Calculated properties

We ran r²SCAN on tetragonal AlFe5Zr4 in P4/mmm, tetragonal and found that its zz component of the Al electric-field-gradient tensor in its principal axis system is -0.34 ×10²¹ V/m², its aluminum electric field gradient (EFG) asymmetry parameter is 0.00, its magnitude of CQ(Al) is 1.22 MHz and its max. NQR freq. (Al) is 0.366 MHz.
When tetragonal Mn3NbPt12 in P4/mmm, tetragonal is calculated with r²SCAN, the zz component of the Nb electric-field-gradient tensor in its principal axis system is -0.33 ×10²¹ V/m², the niobium electric field gradient (EFG) asymmetry parameter is 0.00, the magnitude of CQ(Nb) is 2.57 MHz and the max. NQR freq. (Nb) is 0.429 MHz.
When monoclinic Al11MgRh in C2/m, monoclinic is calculated with r²SCAN, the zz component of the Mg electric-field-gradient tensor in its principal axis system is -0.63 ×10²¹ V/m², the magnesium electric field gradient (EFG) asymmetry parameter is 0.44, the magnitude of CQ(Mg) is 3.04 MHz, the max. NQR freq. (Mg) is 0.879 MHz, the zz component of the Rh electric-field-gradient tensor in its principal axis system is -0.71 ×10²¹ V/m² and the rhodium electric field gradient (EFG) asymmetry parameter is 0.96.
When monoclinic Ba2GaMg2 in C2/c, monoclinic is calculated with r²SCAN, the zz component of the Ba electric-field-gradient tensor in its principal axis system is 4.68 ×10²¹ V/m², the barium electric field gradient (EFG) asymmetry parameter is 0.75, the magnitude of CQ(Ba) is 26.7 MHz, the max. NQR freq. (Ba) is 14.5 MHz, the zz component of the Mg electric-field-gradient tensor in its principal axis system is 1.28 ×10²¹ V/m² and the magnesium electric field gradient (EFG) asymmetry parameter is 0.50.
When C8H18BrNO2SZn in P-1 is calculated with r2SCAN+rVV10, the zz component of the Br electric-field-gradient tensor in its principal axis system is 19.7 ×10²¹ V/m², the bromine electric field gradient (EFG) asymmetry parameter is 0.02, the magnitude of CQ(Br) is 147 MHz and the max. NQR freq. (Br) is 73.6 MHz.
When Sc3Mg2Ni3 in P63/mcm is calculated with r²SCAN, the zz component of the Sc electric-field-gradient tensor in its principal axis system is 1.92 ×10²¹ V/m², the scandium electric field gradient (EFG) asymmetry parameter is 0.58, the magnitude of CQ(Sc) is 10.2 MHz, the max. NQR freq. (Sc) is 2.11 MHz, the zz component of the Mg electric-field-gradient tensor in its principal axis system is 0.20 ×10²¹ V/m² and the magnesium electric field gradient (EFG) asymmetry parameter is 0.00.
We ran r²SCAN on rhombohedral La3PdPt2 in R-3c, rhombohedral and found that its zz component of the La electric-field-gradient tensor in its principal axis system is 14.1 ×10²¹ V/m², its lanthanum electric field gradient (EFG) asymmetry parameter is 0.14, its magnitude of CQ(La) is 70.3 MHz, its max. NQR freq. (La) is 15.0 MHz, its zz component of the Pd electric-field-gradient tensor in its principal axis system is -17.3 ×10²¹ V/m² and its palladium electric field gradient (EFG) asymmetry parameter is 0.00.
We ran r2SCAN+U on tetragonal Ba2HfO6V in I4/mmm, tetragonal and found that its zz component of the Ba electric-field-gradient tensor in its principal axis system is -2.84 ×10²¹ V/m², its barium electric field gradient (EFG) asymmetry parameter is 0.00, its magnitude of CQ(Ba) is 16.2 MHz, its max. NQR freq. (Ba) is 8.09 MHz, its zz component of the Hf electric-field-gradient tensor in its principal axis system is 12.7 ×10²¹ V/m² and its hafnium electric field gradient (EFG) asymmetry parameter is 0.00.
When rhombohedral Ag2Br6CaMn in R-3, rhombohedral is calculated with r2SCAN+U+rVV10, the zz component of the Ag electric-field-gradient tensor in its principal axis system is 2.17 ×10²¹ V/m², the silver electric field gradient (EFG) asymmetry parameter is 0.00, the zz component of the Ca electric-field-gradient tensor in its principal axis system is -0.30 ×10²¹ V/m², the calcium electric field gradient (EFG) asymmetry parameter is 0.00, the magnitude of CQ(Ca) is 0.299 MHz and the max. NQR freq. (Ca) is 0.064 MHz.
We ran r2SCAN+rVV10 on C2H2F5N3S in P21/c and found that its zz component of the S electric-field-gradient tensor in its principal axis system is -9.44 ×10²¹ V/m², its sulfur electric field gradient (EFG) asymmetry parameter is 0.01, its magnitude of CQ(S) is 15.8 MHz and its max. NQR freq. (S) is 7.92 MHz.
We ran r²SCAN on monoclinic C2Nb5 in C2/c, monoclinic and found that its zz component of the C electric-field-gradient tensor in its principal axis system is 0.37 ×10²¹ V/m² and its carbon electric field gradient (EFG) asymmetry parameter is 0.91.
When triclinic C22H16N2O14 in P-1, triclinic is calculated with r2SCAN+rVV10, the zz component of the N electric-field-gradient tensor in its principal axis system is 4.06 ×10²¹ V/m², the nitrogen electric field gradient (EFG) asymmetry parameter is 0.22, the magnitude of CQ(N) is 2.01 MHz and the max. NQR freq. (N) is 1.61 MHz.
We ran r²SCAN on tetragonal Ga2Pd9Sb in P4/mmm, tetragonal and found that its zz component of the Ga electric-field-gradient tensor in its principal axis system is 0.01 ×10²¹ V/m², its zz component of the Sb electric-field-gradient tensor in its principal axis system is 2.52 ×10²¹ V/m², its antimony electric field gradient (EFG) asymmetry parameter is 0.00, its magnitude of CQ(Sb) is 33.0 MHz and its max. NQR freq. (Sb) is 9.91 MHz.
When Rb3TlPu2O9 in P-3m1 is calculated with r2SCAN+U, the zz component of the Tl electric-field-gradient tensor in its principal axis system is -5.23 ×10²¹ V/m² and the thallium electric field gradient (EFG) asymmetry parameter is 0.00.
We ran r²SCAN on orthorhombic Ag3MgZn4 in Immm, orthorhombic and found that its zz component of the Mg electric-field-gradient tensor in its principal axis system is -0.54 ×10²¹ V/m², its magnesium electric field gradient (EFG) asymmetry parameter is 0.95, its magnitude of CQ(Mg) is 2.62 MHz and its max. NQR freq. (Mg) is 0.698 MHz.
When orthorhombic Ga2PtSc in Cmcm, orthorhombic is calculated with r²SCAN, the zz component of the Sc electric-field-gradient tensor in its principal axis system is -2.97 ×10²¹ V/m², the scandium electric field gradient (EFG) asymmetry parameter is 0.91, the magnitude of CQ(Sc) is 15.8 MHz, the max. NQR freq. (Sc) is 3.08 MHz, the zz component of the Ga electric-field-gradient tensor in its principal axis system is 3.13 ×10²¹ V/m² and the gallium electric field gradient (EFG) asymmetry parameter is 0.12.
When monoclinic CFe6NZn2 in C2/m, monoclinic is calculated with r²SCAN, the zz component of the Zn electric-field-gradient tensor in its principal axis system is 0.74 ×10²¹ V/m², the zinc electric field gradient (EFG) asymmetry parameter is 0.04, the magnitude of CQ(Zn) is 2.19 MHz, the max. NQR freq. (Zn) is 0.657 MHz, the zz component of the C electric-field-gradient tensor in its principal axis system is -0.14 ×10²¹ V/m² and the carbon electric field gradient (EFG) asymmetry parameter is 0.63.
We ran r2SCAN+rVV10 on Ba2In2As2P in C2/m and found that its zz component of the P electric-field-gradient tensor in its principal axis system is 9.38 ×10²¹ V/m² and its phosphorus electric field gradient (EFG) asymmetry parameter is 0.52.
We ran r2SCAN+U on monoclinic Na2Ni2O6Pt in C2/m, monoclinic and found that its zz component of the Na electric-field-gradient tensor in its principal axis system is -1.11 ×10²¹ V/m², its sodium electric field gradient (EFG) asymmetry parameter is 0.58, its magnitude of CQ(Na) is 2.78 MHz, its max. NQR freq. (Na) is 1.47 MHz, its zz component of the Ni electric-field-gradient tensor in its principal axis system is -5.17 ×10²¹ V/m² and its nickel electric field gradient (EFG) asymmetry parameter is 0.28.
When monoclinic CeK3La2S6 in C2/m, monoclinic is calculated with r2SCAN+rVV10, the zz component of the La electric-field-gradient tensor in its principal axis system is 5.95 ×10²¹ V/m², the lanthanum electric field gradient (EFG) asymmetry parameter is 0.01, the magnitude of CQ(La) is 29.7 MHz and the max. NQR freq. (La) is 6.35 MHz.
We ran r²SCAN on monoclinic InLaO3 in P2_1/m, monoclinic and found that its zz component of the La electric-field-gradient tensor in its principal axis system is 10.3 ×10²¹ V/m², its lanthanum electric field gradient (EFG) asymmetry parameter is 0.12, its magnitude of CQ(La) is 51.1 MHz, its max. NQR freq. (La) is 10.9 MHz, its zz component of the In electric-field-gradient tensor in its principal axis system is 15.2 ×10²¹ V/m² and its indium electric field gradient (EFG) asymmetry parameter is 0.59.
When orthorhombic ordered Na2ZnSn0.5Ge0.5 in Amm2, orthorhombic is calculated with r²SCAN, the zz component of the Zn electric-field-gradient tensor in its principal axis system is -12.5 ×10²¹ V/m², the zinc electric field gradient (EFG) asymmetry parameter is 0.02, the magnitude of CQ(Zn) is 36.9 MHz, the max. NQR freq. (Zn) is 11.1 MHz, the zz component of the Sn electric-field-gradient tensor in its principal axis system is 3.08 ×10²¹ V/m² and the tin electric field gradient (EFG) asymmetry parameter is 0.05.
We ran r2SCAN+U on Sr2GdCu2NbO8 in I4/mcm and found that its zz component of the Nb electric-field-gradient tensor in its principal axis system is -10.2 ×10²¹ V/m², its niobium electric field gradient (EFG) asymmetry parameter is 0.00, its magnitude of CQ(Nb) is 78.8 MHz and its max. NQR freq. (Nb) is 13.1 MHz.
When YScHf2P4 in P2/m is calculated with r²SCAN, the zz component of the Y electric-field-gradient tensor in its principal axis system is 0.56 ×10²¹ V/m², the yttrium electric field gradient (EFG) asymmetry parameter is 0.57, the zz component of the Sc electric-field-gradient tensor in its principal axis system is 0.46 ×10²¹ V/m², the scandium electric field gradient (EFG) asymmetry parameter is 0.44, the magnitude of CQ(Sc) is 2.46 MHz and the max. NQR freq. (Sc) is 0.516 MHz.
We ran r²SCAN on orthorhombic Sb2Sc5Te2 in Cmce, orthorhombic and found that its zz component of the Sb electric-field-gradient tensor in its principal axis system is 5.28 ×10²¹ V/m², its antimony electric field gradient (EFG) asymmetry parameter is 0.54, its magnitude of CQ(Sb) is 69.4 MHz, its max. NQR freq. (Sb) is 19.8 MHz, its zz component of the Te electric-field-gradient tensor in its principal axis system is 2.19 ×10²¹ V/m² and its tellurium electric field gradient (EFG) asymmetry parameter is 0.68.
When rhombohedral Na3Te8ThY3 in R-3m, rhombohedral is calculated with r2SCAN+rVV10, the zz component of the Na electric-field-gradient tensor in its principal axis system is -0.037 ×10²¹ V/m², the sodium electric field gradient (EFG) asymmetry parameter is 0.47, the magnitude of CQ(Na) is 0.093 MHz, the max. NQR freq. (Na) is 0.048 MHz, the zz component of the Y electric-field-gradient tensor in its principal axis system is -0.35 ×10²¹ V/m² and the yttrium electric field gradient (EFG) asymmetry parameter is 0.75.
We ran r²SCAN on tetragonal As2CuY in I4/mmm, tetragonal and found that its zz component of the Y electric-field-gradient tensor in its principal axis system is 2.03 ×10²¹ V/m², its yttrium electric field gradient (EFG) asymmetry parameter is 0.00, its zz component of the Cu electric-field-gradient tensor in its principal axis system is 0.83 ×10²¹ V/m², its copper electric field gradient (EFG) asymmetry parameter is 0.00, its magnitude of CQ(Cu) is 4.42 MHz and its max. NQR freq. (Cu) is 2.21 MHz.
We ran r²SCAN on Hf4AlSnC2 in P-6m2 and found that its zz component of the Al electric-field-gradient tensor in its principal axis system is -5.13 ×10²¹ V/m², its aluminum electric field gradient (EFG) asymmetry parameter is 0.00, its magnitude of CQ(Al) is 18.2 MHz, its max. NQR freq. (Al) is 5.45 MHz, its zz component of the Sn electric-field-gradient tensor in its principal axis system is -29.2 ×10²¹ V/m² and its tin electric field gradient (EFG) asymmetry parameter is 0.00.
When ZrZnGe in Pnma is calculated with r²SCAN, the zz component of the Zr electric-field-gradient tensor in its principal axis system is -3.71 ×10²¹ V/m², the zirconium electric field gradient (EFG) asymmetry parameter is 0.11, the magnitude of CQ(Zr) is 15.8 MHz, the max. NQR freq. (Zr) is 4.73 MHz, the zz component of the Zn electric-field-gradient tensor in its principal axis system is 2.91 ×10²¹ V/m² and the zinc electric field gradient (EFG) asymmetry parameter is 0.31.
We ran r2SCAN+rVV10 on rhombohedral Br12Pr7Si in R-3, rhombohedral and found that its zz component of the Si electric-field-gradient tensor in its principal axis system is 0.54 ×10²¹ V/m² and its silicon electric field gradient (EFG) asymmetry parameter is 0.00.
When monoclinic AgCsPSe3 in P2_1/c, monoclinic is calculated with r2SCAN+rVV10, the zz component of the Cs electric-field-gradient tensor in its principal axis system is 5.98 ×10²¹ V/m², the cesium electric field gradient (EFG) asymmetry parameter is 0.86, the magnitude of CQ(Cs) is 0.496 MHz, the max. NQR freq. (Cs) is 0.098 MHz, the zz component of the Ag electric-field-gradient tensor in its principal axis system is 17.1 ×10²¹ V/m² and the silver electric field gradient (EFG) asymmetry parameter is 0.26.
When trigonal Cl6HfLiNa in P-31c, trigonal is calculated with r2SCAN+rVV10, the zz component of the Cl electric-field-gradient tensor in its principal axis system is 6.33 ×10²¹ V/m², the chlorine electric field gradient (EFG) asymmetry parameter is 0.54, the magnitude of CQ(Cl) is 12.5 MHz and the max. NQR freq. (Cl) is 6.55 MHz.